Computed values

Crystal; Case; Functional; Remark; Stable defect charge state q from VBM to CBM of Si [e]
regular Si-Si bond with added H and OH near the interface of nitrided SiO2 on Si(001); 1.2 Å deep in Si, measured from interface 1; TASK; "one site in one model; shallow levels aren't counted; a lower structure may be missing"; 0.00